Calculated properties

GaSb (gallium antimonide) in F-43m, cubic, under a constant hydrostatic pressure of 4 GPa, in shear on (111) along [11-2], other stresses relaxed, stress and strain counted from the hydrostatic state by DFT (r2SCAN) -> length of the most stretched Ga–Sb bond at 31.5% shear strain 2.651 angstrom